DFT results

r2SCAN with half a core hole predicts that an O atom (neighbours Zn at 1.99 Å (which has 3 O), Ga at 1.99 Å (5 O), Ga at 2.05 Å (5 O), In at 2.20 Å (6 O); 2.74 Å from the defect) at an O vacancy (charge 0; the missing O was bonded to 1 Ga and 2 Zn; nearest metals Ga at 1.5 Å, Zn at 1.7 Å, Zn at 1.9 Å, Ga at 2.7 Å and Ga at 2.7 Å) in a-InGaZnO4 (cooling rate 270 K/ps) (1 eV broadening applied, energy calibrant: measured ZnO peak) (remark: not checked against measurements; a learned potential made the glass; includes a lasting rearrangement of the glass) has an oxygen K-edge photoabsorption cross section at peak 1 of 3 of 1.49 Mb, an O K-edge XANES peak height (absolute cross section, 2nd of 3 peaks) of 0.96 Mb and an O K-edge absorption cross section at the 3rd of 3 peaks of 0.63 Mb.